PdNi6 (R-3), +0.75% shear, axes [1-100] and [0001] by PBE → near-Fermi-level density of states (DOS, window half-width ≈ 0.2 eV) 1.712 states/eV per atom, spin polarization around the Fermi energy -80.06 %, maximum site-projected spin moment 0.688 Bohr magnetons, strain energy per atom 0.145 meV/atom, τ 0.516 GPa